- TiMn2O6 [P-31m], neutral Mn vacancy, 27-atom cell: DFT (r2SCAN) (remark: not the ground state) average outward breathing displacement of the defect's nearest neighbours 0.131 Å, maximum atomic displacement in the host lattice 0.133 Å
- In4NP2As [Pm], neutral In vacancy (site 1 of 4), 32-atom cell: DFT (r2SCAN) (remark: doubtful: the result may have an error that comes from the set-up or the analysis) average outward breathing displacement of the defect's nearest neighbours 0.403 Å
- Pb4S2SeTe [P-1], neutral Pb vacancy (next to 3 S and 3 Se), 32-atom cell: DFT (r2SCAN) average outward breathing displacement of the defect's nearest neighbours 0.132 Å, maximum atomic displacement in the host lattice 0.228 Å
- Sc3NbO [Pm-3m], neutral O vacancy, 40-atom cell: DFT (r2SCAN) average outward breathing displacement of the defect's nearest neighbours 0.087 Å, maximum atomic displacement in the host lattice 0.087 Å